Relaxed structures from a DFT study of an In vacancy near the interface of Al2O3 on In0.5Ga0.5As(110)

They can include metastable forms and reference structures, such as a clean host or a free molecule. Learned potentials proposed many of the starting structures, and made any amorphous part.

A periodic cell (Al60As54Ga30H4In24O90), relaxed in r2SCAN:
262
Lattice="11.849 0 0 0 12.4576 0 0.4713 -0.3127 30.4117" pbc="T T T"
As 1.799 4.356 0.106
As 7.36 8.447 0.137
As 1.63 8.396 0.152
As 7.506 4.371 0.384
As 1.903 0.3 0.532
Ga 3.175 6.435 0.478
Ga 8.853 6.579 0.58
Ga 9.045 10.133 0.601
Ga 3.23 2.497 0.662
Ga 2.813 10.419 0.736
As 7.922 0.087 0.752
Ga 8.751 2.396 1.015
H 8.765 0.007 2.004
In 0.354 4.351 2.31
In 0.28 8.364 2.399
In 0.148 0.149 2.498
As 10.423 6.331 2.475
In 6.108 8.4 2.459
As 4.464 10.458 2.55
In 5.99 0.103 2.602
In 6.065 4.398 2.638
As 4.431 6.405 2.619
As 10.499 10.429 2.559
As 4.568 2.269 2.664
As 10.508 2.322 2.652
As 1.726 0.113 4.607
As 7.657 0.104 4.644
As 1.732 4.292 4.569
Ga 9.086 6.354 4.611
As 1.733 8.395 4.592
As 7.688 8.412 4.561
Ga 3.085 10.479 4.633
Ga 9.051 10.484 4.617
Ga 3.076 2.21 4.67
Ga 9.028 2.194 4.698
As 7.705 4.291 4.652
Ga 3.131 6.35 4.686
In 0.144 0.085 6.704
In 6.057 0.092 6.741
As 4.453 2.169 6.728
As 10.398 2.161 6.733
In 0.138 4.245 6.664
In 6.063 4.245 6.724
As 4.473 6.322 6.735
As 10.397 6.322 6.698
In 0.133 8.403 6.672
In 6.085 8.391 6.666
As 4.467 10.463 6.676
As 10.384 10.477 6.69
Ga 3.089 10.442 8.749
As 1.725 0.063 8.78
As 7.643 0.073 8.815
Ga 9.014 2.141 8.802
Ga 3.074 2.152 8.814
As 1.706 4.223 8.767
As 7.655 4.215 8.796
Ga 3.072 6.301 8.779
Ga 9.021 6.294 8.786
As 1.709 8.378 8.754
As 7.661 8.371 8.759
Ga 9.011 10.458 8.766
As 4.451 6.267 10.811
In 6.051 8.332 10.844
As 4.473 10.418 10.779
As 10.341 10.431 10.837
In 11.965 0.041 10.866
In 6.028 0.06 10.902
As 4.424 2.12 10.892
As 10.358 2.12 10.866
In 6.034 4.186 10.873
In 11.971 4.187 10.878
As 10.367 6.267 10.87
In 11.959 8.36 10.85
As 1.743 -0.016 12.92
Ga 8.947 2.096 12.924
As 1.758 4.173 12.932
Ga 8.961 6.238 12.941
Ga 3.098 6.259 12.871
As 1.744 8.339 12.888
Ga 3.151 10.399 12.862
Ga 8.886 10.426 12.862
As 7.553 0.054 13.015
Ga 3.094 2.074 13.016
As 7.572 4.175 12.984
As 7.585 8.3 12.959
In 11.827 -0.068 14.862
As 10.441 2.104 14.877
In 11.918 8.36 14.916
As 10.246 10.336 14.864
As 4.535 10.44 14.897
In 12.011 4.157 15.005
As 4.332 6.226 14.995
As 10.395 6.223 14.965
In 5.934 4.139 15.084
In 5.978 8.276 15.074
As 4.406 2.032 15.162
In 6.207 0.038 15.347
Ga 2.545 6.437 16.724
Ga 2.942 10.283 16.741
As 1.548 -0.116 16.93
As 7.865 3.946 16.896
Ga 2.742 1.999 17.039
Ga 8.992 6.12 16.998
Ga 8.915 10.319 16.953
Ga 9.447 1.885 17.128
As 1.306 8.463 17.144
As 7.556 8.168 17.197
As 1.423 4.221 17.308
As 7.821 0.045 17.452
H 3.86 10.338 18.024
H 7.119 4.01 18.205
O 3.543 6.587 18.339
O 10.624 2.706 18.412
O 10.26 9.941 18.366
O 9.954 5.519 18.814
O 3.34 1.43 18.875
Al 11.232 4.297 18.96
O 10.404 0.358 19.128
O 5.026 4.029 19.12
Al 11.014 11.274 19.226
Al 2.068 0.081 19.305
Al 3.831 5.239 19.413
O 5.178 8.947 19.512
Al 3.852 7.804 19.579
O 5.882 11.731 19.55
Al 7.024 8.485 19.684
O 0.808 11.086 19.733
O 8.724 7.642 19.816
Al 9.728 9.06 19.814
Al 11.034 1.735 19.991
Al 4.068 2.614 19.966
O 8.002 9.926 19.992
O 1.027 1.308 20.238
O 2.827 4.017 20.21
Al 9.008 6.011 20.238
Al 4.827 10.581 20.161
O 3.167 11.252 20.297
O 5.959 2.225 20.368
Al 6.273 3.948 20.4
O 2.31 8.357 20.368
O 7.375 5.331 20.52
O 0.832 5.724 20.462
O 4.542 6.471 20.515
Al 6.275 0.536 20.585
O 10.998 3.569 20.645
Al 1.895 10.086 20.638
O 11.228 8.433 20.768
O 10.183 10.676 20.878
Al 0.823 7.378 20.962
O 7.958 0.362 21.146
Al 8.444 11.127 21.146
O 6.751 7.889 21.437
Al 1.731 4.586 21.469
O 3.597 2.048 21.65
Al 5.948 6.281 21.605
O 10.414 1.194 21.72
Al 1.883 1.729 21.722
O 9.891 5.91 21.829
O 5.465 4.467 21.895
O 5.155 10.09 21.915
O 5.279 0.287 22.007
Al 11.204 9.845 22.105
Al 10.335 4.172 22.176
O 1.147 9.829 22.214
Al 8.636 1.451 22.363
O 1.2 3.157 22.447
O 8.867 3.25 22.619
Al 6.565 9.225 22.596
O 2.669 5.366 22.749
O 7.868 10.475 22.68
O 1.35 0.439 22.806
O 0.597 7.055 22.771
Al 11.408 0.394 22.943
Al 4.986 1.865 22.904
Al 10.654 7.109 23.008
Al 4.752 11.434 23.023
O 6.787 2.04 23.226
O 5.198 6.524 23.174
O 10.381 8.824 23.298
Al 4.378 4.925 23.36
O 11.036 11.214 23.377
O 3.125 11.021 23.604
O 11.258 4.33 23.662
Al 1.984 9.683 23.803
O 8.89 0.45 23.87
Al 1.985 6.562 23.923
O 2.9 8.159 23.931
O 4.431 3.28 24.043
Al 7.633 3.375 23.999
Al 0.617 2.905 24.211
O 6.16 8.624 24.207
O 6.061 11.421 24.206
Al 2.416 0.223 24.286
O 4.233 0.745 24.258
O 11.266 1.557 24.271
Al 7.832 11.471 24.315
Al 4.538 7.567 24.415
O 10.12 6.557 24.594
O 6.82 4.675 24.709
Al 10.706 10.041 24.698
O 2.097 2.001 24.813
O 3.642 5.919 24.922
O 0.621 9.507 24.951
Al 9.734 1.437 25.09
O 8.912 10.279 25.12
Al 11.259 5.19 25.225
O 8.751 2.884 25.347
Al 3.697 2.488 25.448
O 0.929 6.238 25.39
Al 5.52 0.081 25.51
O 1.884 11.893 25.718
O 12.106 3.665 25.82
Al 6.555 8.34 25.906
O 7.304 0.035 25.987
O 7.514 6.849 26.132
Al 9.267 6.865 26.106
O 4.863 7.965 26.175
Al 6.778 5.181 26.355
O 4.882 1.538 26.51
O 4.701 11.226 26.461
O 3.011 3.779 26.628
Al 3.779 5.41 26.615
O 10.84 10.353 26.619
O 10.174 5.473 26.724
O 9.971 1.323 26.814
Al 0.767 9.742 26.758
O 2.56 9.519 26.873
Al 8.904 9.965 26.872
Al 2.975 11.275 26.884
O 7.077 9.64 26.979
Al 1.187 6.627 27.126
Al 8.829 2.876 27.171
Al 1.362 3.526 27.193
O 5.325 5.216 27.219
O 9.472 8.246 27.191
O 2.896 6.754 27.447
O 7.61 4.129 27.538
O 12.148 8.078 27.543
Al 3.736 8.362 27.508
Al 7.719 0.123 27.706
Al 5.69 10.483 27.77
O 0.701 5.087 27.927
O 0.979 1.961 27.952
O 8.981 11.366 27.993
O 3.149 0.116 28.136
Al 11.082 1.752 28.102
O 0.871 11.074 28.056
Al 4.757 0.916 28.193
O 7.802 1.799 28.222
O 10.27 3.331 28.338
Al 10.809 5.025 28.309
Al 10.854 11.184 28.335
O 6.114 12.101 28.428
Al 10.667 8.096 28.543
O 4.663 9.373 28.582
Al 1.377 0.233 28.732
Al 6.714 3.131 28.84
O 11.264 0.32 29.06
O 5.193 2.264 29.251
O 10.458 6.459 29.291
O 10.586 9.675 29.36
H 4.781 6.17 29.808

A periodic cell (Al120As108Ga60H8In47O180, charge +2, net moment 1 μB), relaxed in HSE06:
523
Lattice="11.849 12.4576 0 -11.849 12.4576 0 0.4713 -0.3127 30.4117" pbc="T T T"
As -4.476 8.226 0.171
As 7.368 8.267 0.176
As 1.643 8.404 0.198
As 1.646 16.571 0.159
As 1.622 20.628 0.205
As 1.628 12.461 0.332
As -10.331 12.287 0.398
As -4.017 16.589 0.421
As 7.849 16.597 0.433
Ga 3.107 18.602 0.494
Ga -2.749 14.342 0.622
Ga 9.176 14.427 0.624
Ga -2.914 6.439 0.654
Ga 2.972 6.476 0.722
Ga -2.912 10.017 0.688
Ga 8.969 10.034 0.708
Ga -2.928 18.916 0.653
As -4.091 12.264 0.837
Ga -9.121 10.2 0.9
Ga 2.785 10.424 0.928
As 7.896 12.33 0.936
Ga 2.766 14.56 0.885
Ga -9.489 14.186 1.603
H -3.27 12.281 2.112
H 8.721 12.322 2.207
As 0.637 3.573 2.37
In 0.234 16.527 2.371
As -1.363 6.092 2.541
In -5.767 8.154 2.462
In 0.269 8.163 2.472
In 6.132 8.252 2.488
In 0.175 12.307 2.519
In -5.72 16.576 2.453
In 6.137 16.583 2.497
In 0.303 20.57 2.465
As 4.495 6.181 2.581
As -1.41 10.184 2.621
As -1.359 14.434 2.63
As 4.478 14.546 2.63
As -1.413 18.588 2.562
As 4.455 18.576 2.585
In 0.088 24.602 2.603
As -1.233 1.977 2.682
As -7.428 10.19 2.653
As 4.466 10.27 2.671
In -5.996 12.323 2.702
In 5.91 12.41 2.725
As -7.378 14.518 2.729
As -1.449 22.53 2.694
As 1.684 3.938 4.582
Ga -2.802 6.105 4.63
Ga 3.074 6.097 4.626
As -4.206 8.166 4.58
As 1.74 8.179 4.625
As 7.616 8.163 4.636
As 1.723 12.342 4.645
Ga -2.852 14.406 4.647
As -4.218 16.492 4.605
As 1.691 16.51 4.589
As 7.661 16.505 4.628
Ga -2.818 18.565 4.637
As 1.746 20.593 4.646
Ga -8.766 10.211 4.745
Ga -2.85 10.238 4.66
Ga 8.975 10.233 4.715
Ga 3.089 10.273 4.742
As -10.114 12.306 4.67
As -4.248 12.326 4.675
As 7.644 12.365 4.7
Ga 3.072 14.453 4.702
Ga 9.031 14.46 4.728
Ga 3.142 18.531 4.669
Ga -8.706 14.378 4.829
In 0.052 4.011 6.701
As 4.412 6.039 6.698
As -1.486 6.109 6.715
In -5.782 8.138 6.702
In 6.006 8.132 6.713
In 0.106 8.18 6.687
As -1.481 10.26 6.709
In 0.113 12.338 6.716
As -1.496 14.4 6.723
In -5.783 16.464 6.723
In 0.107 16.473 6.683
In 6.06 16.467 6.732
As -1.494 18.541 6.72
As 4.464 18.532 6.739
In 0.104 20.608 6.686
As -1.481 22.697 6.738
In 0.131 24.758 6.747
As -1.476 1.909 6.78
As -7.374 10.223 6.771
As 4.469 10.25 6.77
In -5.78 12.294 6.806
In 6.05 12.347 6.8
As 4.439 14.409 6.763
As -7.366 14.38 6.858
As 1.67 3.998 8.766
Ga -2.849 6.079 8.815
Ga 3.036 6.073 8.771
As 7.617 8.146 8.781
As -4.204 8.157 8.786
As 1.692 8.165 8.758
Ga -8.778 10.214 8.824
Ga -2.841 10.236 8.792
Ga 3.06 10.243 8.819
Ga 8.984 10.231 8.797
As -10.151 12.293 8.83
As 1.686 12.317 8.804
Ga -2.842 14.386 8.827
Ga 3.042 14.4 8.831
As -4.214 16.458 8.812
As 1.667 16.466 8.789
As 7.641 16.455 8.813
Ga -2.853 18.537 8.811
Ga 3.053 18.531 8.78
As 1.687 20.61 8.765
As -4.204 12.311 8.869
As 7.625 12.312 8.869
Ga -8.81 14.38 8.878
Ga 8.993 14.378 8.861
As 4.44 6.064 10.795
In 0.101 8.162 10.849
As 4.446 18.525 10.808
As -1.501 1.911 10.928
In 0.096 3.984 10.892
As -1.487 6.071 10.882
In -5.815 8.138 10.864
In 6.023 8.141 10.867
As -7.392 10.221 10.864
As -1.503 10.237 10.852
As 4.447 10.225 10.86
In -5.841 12.322 10.93
In 0.106 12.31 10.902
In 5.997 12.327 10.935
In 11.949 12.29 10.916
As -7.442 14.382 10.929
As -1.506 14.379 10.919
As 4.401 14.386 10.901
In -5.833 16.437 10.883
In 0.098 16.447 10.904
In 6.015 16.438 10.88
As -1.497 18.529 10.885
In 0.097 20.616 10.851
As -1.521 22.684 10.857
As 1.733 3.994 12.944
Ga -2.923 6.036 12.923
Ga 3.09 6.067 12.856
As 1.732 8.15 12.884
Ga -2.971 10.262 12.857
Ga 8.866 10.258 12.863
Ga -2.925 18.495 12.929
Ga 3.091 18.528 12.862
As 1.729 20.609 12.887
As -4.263 8.128 12.959
As 7.573 8.125 12.965
Ga -8.714 10.213 12.956
Ga 3.131 10.217 12.953
As -10.112 12.267 12.968
As -4.325 12.329 13.047
As 1.738 12.274 12.959
As 7.518 12.328 13.047
Ga -8.768 14.362 13.037
Ga -2.901 14.362 13.002
Ga 3.081 14.369 13.018
Ga 8.943 14.359 12.999
As -4.294 16.436 12.994
As 7.556 16.435 12.988
As 1.732 16.458 12.956
In -0.042 8.15 14.802
As -1.592 10.211 14.839
In -0.044 20.604 14.805
As -1.6 22.662 14.843
As -1.517 6.016 14.944
In 0.02 12.242 14.927
In 11.864 12.232 14.933
As -1.393 1.932 14.974
In 0.158 4.006 15.032
As 4.348 6.069 14.969
As -7.347 10.24 15.041
As 4.496 10.24 15.039
As -1.395 14.393 14.992
In 0.16 16.464 15.044
As -1.52 18.472 14.952
As 4.354 18.534 14.969
In -5.848 8.108 15.067
In 5.992 8.105 15.075
As 4.436 14.371 15.14
In -5.865 16.462 15.125
In 5.972 16.462 15.109
As -7.408 14.373 15.152
In -5.675 12.344 15.361
In 6.168 12.344 15.359
Ga 2.544 6.329 16.658
Ga 2.55 18.78 16.656
Ga -9.087 9.924 16.758
Ga 2.759 9.931 16.759
Ga -2.904 10.233 16.925
Ga 8.941 10.225 16.929
Ga -2.876 5.997 17.009
As -10.165 12.208 16.959
As 1.681 12.215 16.961
Ga -9.034 14.399 17.021
Ga 2.813 14.408 17.016
As -3.957 16.251 16.976
As 7.877 16.26 16.956
Ga -2.869 18.449 17.028
As 1.068 8.195 17.071
As 1.072 20.646 17.07
As 7.573 8.045 17.19
As -4.272 8.053 17.185
As 1.462 4.142 17.313
Ga -2.283 14.198 17.308
Ga 9.527 14.211 17.263
As 1.469 16.604 17.318
As -4.039 12.388 17.437
As 7.804 12.387 17.436
O 3.543 6.667 18.248
H -8.359 9.491 18.209
H 3.493 9.497 18.204
O 3.546 19.123 18.249
O -1.49 10.002 18.293
H -4.746 16.334 18.265
H 7.099 16.328 18.252
O -1.492 22.444 18.292
O -1.135 2.794 18.428
O -1.106 15.282 18.458
O -1.911 5.539 18.819
O -1.903 18.008 18.841
O -8.445 13.931 18.901
O 3.402 13.937 18.901
Al -0.575 4.396 19.023
O 10.484 12.923 19.017
O -1.361 12.951 19.01
O -6.872 16.582 19.114
O 4.974 16.581 19.112
Al -0.55 16.889 19.076
Al 11.016 11.34 19.202
Al -0.837 11.36 19.203
Al -9.732 12.603 19.305
Al 2.114 12.618 19.308
Al 3.815 5.382 19.392
Al 3.855 8.011 19.37
Al 3.815 17.839 19.394
Al 3.858 20.465 19.369
Al -4.786 8.492 19.63
Al 7.058 8.492 19.631
O -6.589 9.107 19.59
O 5.254 9.111 19.594
Al -2.091 9.142 19.739
O -3.771 9.915 19.7
O 8.075 9.915 19.692
Al -2.095 21.591 19.741
O 0.81 11.21 19.769
O 0.814 23.65 19.765
Al -0.696 1.816 19.927
O -3.063 7.699 19.852
O -3.071 20.155 19.868
Al -0.692 14.295 19.951
Al -7.834 15.207 19.966
Al 4.012 15.209 19.967
O -5.556 11.622 20.091
O 6.292 11.622 20.091
O 1.105 1.384 20.246
O 2.798 4.161 20.212
Al -2.854 6.065 20.225
O -8.603 11.281 20.213
O 3.245 11.293 20.216
O 2.794 16.622 20.215
Al -2.854 18.522 20.246
O 2.291 8.404 20.304
O 1.106 13.853 20.26
O 2.286 20.844 20.303
O 0.724 5.762 20.428
O 4.55 6.652 20.407
Al -6.942 10.646 20.385
Al 4.904 10.651 20.391
O -5.92 14.818 20.425
O 5.932 14.818 20.42
Al -5.617 16.538 20.372
Al 6.231 16.538 20.368
O 0.697 18.194 20.407
O 4.555 19.109 20.407
O -4.503 5.433 20.503
Al 1.923 10.132 20.534
O -4.506 17.892 20.511
Al 1.925 22.573 20.533
O -0.905 3.624 20.691
O -0.564 8.573 20.695
O -0.915 16.087 20.73
O -0.564 21.022 20.691
O -1.756 10.786 20.766
O 10.092 10.77 20.769
Al 8.112 11.248 20.761
Al -3.738 11.251 20.767
Al -5.524 13.194 20.768
Al 6.328 13.195 20.764
Al 0.812 7.445 20.887
Al 0.801 19.884 20.876
O -3.794 13.042 21.113
O 8.059 13.039 21.103
O -5.103 7.995 21.407
O 6.739 7.998 21.407
Al 1.675 4.679 21.471
Al 5.9 6.411 21.547
Al 1.663 17.126 21.474
Al -5.946 6.41 21.55
O -8.302 14.646 21.647
O 3.547 14.65 21.65
O -1.181 13.684 21.678
O 10.675 13.684 21.666
Al 1.857 1.835 21.762
O -2.011 5.976 21.837
Al 1.858 14.293 21.78
O -6.441 17.055 21.866
O 5.408 17.053 21.863
O -2.019 18.429 21.863
Al -0.647 9.996 21.975
Al -0.644 22.44 21.976
O -6.849 10.226 22.143
O -6.607 12.912 22.08
O 5.255 12.919 22.084
Al -1.616 4.25 22.189
O 1.213 10 22.152
O 5.003 10.236 22.151
Al -2.83 13.92 22.236
Al 9.027 13.917 22.22
Al -1.63 16.702 22.232
O 1.216 22.453 22.152
O -4.08 10.543 22.407
O 7.77 10.54 22.403
O 1.149 3.251 22.489
O 1.148 15.709 22.505
Al -5.362 9.293 22.562
Al 6.485 9.293 22.562
O -3.1 15.651 22.619
O 8.769 15.651 22.591
O 2.624 5.487 22.721
O 0.584 7.143 22.715
O 2.62 17.948 22.705
O 0.581 19.58 22.701
O -10.425 13.018 22.943
O 1.424 13.01 22.948
Al -1.209 7.21 22.961
Al -0.37 12.925 23.045
Al 11.479 12.918 23.031
Al -7.031 14.476 22.97
Al 4.82 14.485 22.967
Al -1.207 19.656 22.985
O 5.174 6.668 23.127
O 5.171 19.12 23.128
O -1.415 8.935 23.189
O -1.404 21.385 23.2
Al 4.329 5.089 23.312
O -0.788 11.289 23.302
O 11.062 11.285 23.297
Al -7.079 11.656 23.252
Al 4.78 11.667 23.264
Al 4.318 17.547 23.305
O -0.7 4.441 23.67
Al 1.968 9.713 23.717
O -2.903 12.948 23.716
O 8.95 12.946 23.702
O -0.703 16.886 23.708
Al 1.972 22.17 23.718
O 2.893 20.691 23.844
Al 1.97 6.675 23.901
O 2.897 8.236 23.852
Al 7.973 11.437 23.949
O -5.403 14.477 23.885
O 6.469 14.501 23.863
Al 1.967 19.129 23.899
Al -3.888 11.444 23.958
O -7.572 15.923 24.009
O 4.289 15.929 24.017
O -8.646 10.96 24.132
O 3.196 10.966 24.129
Al -4.256 15.81 24.119
Al 7.631 15.826 24.086
Al 0.466 3.046 24.236
O -5.689 8.765 24.188
O 6.164 8.771 24.192
O -5.589 11.746 24.207
O 6.278 11.764 24.217
O -7.763 13.258 24.153
O 4.102 13.258 24.151
O -0.658 1.61 24.33
O -0.659 14.069 24.348
Al 0.481 15.499 24.277
Al 4.542 7.7 24.389
Al 4.535 20.153 24.389
Al -9.501 13.077 24.467
Al 2.361 13.058 24.469
O -1.719 6.752 24.586
Al -1.121 10.091 24.601
O 6.95 17.262 24.649
O -1.717 19.203 24.607
Al -1.113 22.55 24.604
O -4.968 17.234 24.692
O 3.636 6.072 24.903
O 0.705 9.733 24.919
O 2.072 14.735 24.946
O 3.613 18.527 24.893
O 0.711 22.203 24.921
O 2.053 2.294 24.964
O -2.967 10.342 24.963
O 8.89 10.345 24.968
Al -0.612 5.391 25.207
Al 6.069 13.249 25.229
Al -2.32 13.799 25.212
Al 9.531 13.794 25.201
Al -0.601 17.837 25.242
Al -5.831 13.195 25.267
O -3.022 15.427 25.348
O 8.844 15.43 25.333
O 0.928 6.419 25.388
O 0.918 18.898 25.38
Al -8.135 15.281 25.538
Al 3.707 15.285 25.544
O 0.214 3.881 25.799
O 0.254 16.341 25.839
Al -5.289 8.536 25.904
Al 6.567 8.537 25.906
Al -8.527 11.075 25.965
Al 3.31 11.057 25.966
O -9.784 12.324 26.029
O 2.062 12.306 26.031
O -4.131 12.983 25.959
O 7.748 13.008 25.954
O -4.313 7.042 26.073
Al -2.565 7.069 26.121
O -7.022 8.21 26.113
O 4.834 8.201 26.117
O -4.312 19.497 26.081
Al -2.562 19.521 26.14
O 4.91 11.434 26.326
O -6.928 11.497 26.319
O -6.853 14.287 26.341
O 5.03 14.295 26.321
Al -5.005 17.808 26.319
Al 6.861 17.801 26.283
O -1.066 10.34 26.39
O -1.056 22.819 26.392
Al 3.815 5.661 26.626
Al 3.797 18.11 26.62
O 3.021 4.035 26.699
O -1.616 5.7 26.728
O 3.011 16.482 26.714
O -1.63 18.145 26.747
O 2.521 9.739 26.827
Al 0.663 9.968 26.769
Al -2.865 10.134 26.778
Al 8.999 10.136 26.786
O 10.132 13.924 26.843
O 2.529 22.22 26.828
Al 0.672 22.443 26.77
O 7.157 9.845 26.93
O -4.708 9.852 26.922
O -1.739 13.921 26.86
Al 1.337 3.7 27.116
Al 1.202 6.824 27.135
Al -2.851 15.539 27.148
Al 8.995 15.534 27.135
O 5.384 17.932 27.07
Al 1.199 19.308 27.125
O 5.386 5.513 27.155
Al 1.34 16.161 27.219
O -2.395 8.397 27.26
O -2.379 20.86 27.27
O 2.916 6.991 27.445
O 2.913 19.461 27.421
Al 3.751 8.603 27.493
O -4.106 16.792 27.487
O 7.739 16.782 27.476
Al 3.75 21.063 27.496
O 0.32 8.283 27.584
O 0.325 20.769 27.583
Al 5.757 10.74 27.691
Al -6.096 10.764 27.689
Al -3.942 12.828 27.716
Al 7.916 12.825 27.712
O 0.98 2.073 27.846
Al -10.075 12.849 27.77
Al 1.768 12.824 27.785
O 0.954 14.475 27.806
O 0.766 17.757 27.936
O 0.786 5.245 27.952
O -2.775 11.505 27.968
O 0.517 11.497 27.955
O 9.088 11.514 27.98
O 0.524 23.991 27.963
Al -6.911 13.703 28.103
Al 4.965 13.686 28.063
Al -0.744 1.908 28.206
Al -0.752 14.352 28.229
O -1.439 3.546 28.301
Al -0.97 5.238 28.303
O -5.573 12.368 28.302
O 6.288 12.351 28.283
O -8.478 13.038 28.304
O 3.389 13.054 28.26
O -3.779 14.469 28.271
O 8.083 14.464 28.271
O -1.436 16 28.312
Al -0.969 17.698 28.327
O -7.097 9.597 28.479
O 4.764 9.567 28.494
Al -1.185 8.27 28.587
Al -1.166 20.738 28.602
Al -1.12 11.505 28.748
Al 10.741 11.524 28.769
Al -4.878 15.788 28.834
Al 6.978 15.782 28.841
O 5.463 15.033 29.01
O -6.409 15.086 28.986
O -1.304 6.619 29.326
O -1.328 19.087 29.339
O -1.267 9.83 29.46
O -1.145 13.193 29.484
O 10.735 13.229 29.483
O -1.252 22.303 29.474
H 4.651 18.308 29.756
H 3.245 4.904 30.224
